DFT results

Compound; System; Theory; Remark; Minimum Ge–S distance for 5-fold coordinated Ge [Å]; Distance from 5-coordinate Ge to its farthest S neighbor [Å]
an SnS-type monolayer of GeS; at +1% biaxial strain, uniform polarization reversal at fixed lattice, at the transition state; r2SCAN+rVV10; not checked against measurements; 2.32; 3.43